compound	space group	system	theory	result
GaBP2	P3m1	+1.6% biaxial strain in the (0001) plane	PET-OMat-S (machine-learned potential)	lowest optical phonon at the zone centre (negative if imaginary) 118.5 cm⁻¹
trigonal Sc3InAl2N6	P3m1	-	DFT-PBEsol	elastic constant C13 96.25 GPa; elastic constant C33 470.5 GPa; elastic constant C44 133.7 GPa